When the (001) facet of As1 In1 S1 (Pnma, No. 62) is calculated with DFT-LDA, the surface energy γ is 0.2 J/m^2. We ran r2SCAN meta-GGA on the (101) facet of intermetallic MnFe$_5$ (Amm2, No. 38) and found that its surface energy γ is 2.4 J/m^2. When the (100) facet of antiperovskite Co$_3$CuN is calculated with r2SCAN meta-GGA, the surface energy γ is 2.0 J/m^2. We ran r2SCAN meta-GGA on the (111) facet of Ti$_4$NbGe$_3$ (titanium niobium germanide) (I4/mcm, No. 140) and found that its surface energy γ is 2.0 J/m^2. When the (0001) facet of Tl$_6$WO$_{12}$ (thallium tungsten oxide) (R-3, No. 148) is calculated with r2SCAN meta-GGA, the surface energy γ is 0.5 J/m^2. We ran r2SCAN meta-GGA on the (011) facet of MnP-type NiSi (Pnma, No. 62) (no spin) and found that its surface energy γ is 1.7 J/m^2. We ran r2SCAN meta-GGA on the (001) facet of intermetallic Ni$_3$Sn$_4$ (C2/m, No. 12) (no spin) and found that its surface energy γ is 1.0 J/m^2. When the (0001) facet of trigonal Mg$_3$As$_2$ is calculated with r2SCAN meta-GGA, the surface energy γ is 0.7 J/m^2. When the (11-22) facet of 10H-ZnS is calculated with r2SCAN meta-GGA, the surface energy γ is 0.7 J/m^2. When the (310) facet of bcc Sb is calculated with r2SCAN+rVV10 (remark: perhaps lowered by a distortion), the surface energy γ is 0.2 J/m^2. We ran r2SCAN+rVV10 on the (101) facet of Ag1 Ba1 F1 Se1 (P4/nmm, No. 129) and found that its surface energy γ is 0.7 J/m^2. When the (112) surface of Au2Cd3 (I4/mmm) is calculated with r2SCAN meta-GGA (remark: perhaps lowered by a distortion), the surface energy γ is 0.6 J/m^2. When the (001) facet of AgZnInSe$_3$ (silver zinc indium selenide) (I-42d, No. 122) is calculated with r2SCAN meta-GGA, the surface energy γ is 0.4 J/m^2. We ran r2SCAN meta-GGA on the (01-15) facet of Ra$_3$CdO$_4$ (radium cadmium oxide) (R-3c, No. 167) (remark: perhaps lowered by a distortion) and found that its surface energy γ is 0.5 J/m^2. When the (0001) surface of Bi2SeS2 (R-3m) is calculated with r2SCAN+D4, the surface energy γ is 0.1 J/m^2. We ran r2SCAN meta-GGA on the (100) facet of intermetallic BaHg$_2$Sn$_2$ (C2/m, No. 12) and found that its surface energy γ is 0.4 J/m^2. When the (001) facet of La$_3$BiO$_2$ (lanthanum bismuth oxide) (I4/mmm, No. 139) is calculated with r2SCAN meta-GGA, the surface energy γ is 0.7 J/m^2. We ran r2SCAN+rVV10 on the (011) surface of NiPdSi2 (Pmc21) (no spin) and found that its surface energy γ is 1.9 J/m^2. When the (11-1) facet of Ba3 Mg2 O14 Si4 Sr1 (Cm, No. 8) is calculated with r2SCAN meta-GGA, the surface energy γ is 1.0 J/m^2. We ran r2SCAN meta-GGA on the (001) facet of NaBa$_3$O (sodium barium oxide) (Amm2, No. 38) and found that its surface energy γ is 0.2 J/m^2. When the (001) facet of Br1 F3 Rb1 Sb1 (P-1, No. 2) is calculated with r2SCAN+rVV10, the surface energy γ is 0.3 J/m^2. When the (11-26) facet of Cd1 In4 S1 Sb4 (R3m, No. 160) is calculated with r2SCAN+rVV10, the surface energy γ is 0.6 J/m^2. We ran r2SCAN+rVV10 on the (010) facet of Bi2 O2 S1 (Pnnm, No. 58) and found that its surface energy γ is 0.7 J/m^2. We ran r2SCAN meta-GGA on the (001) facet of InGaN$_2$ (indium gallium nitride) (I-42d, No. 122) (remark: may be polar) and found that its surface energy γ is 2.3 J/m^2.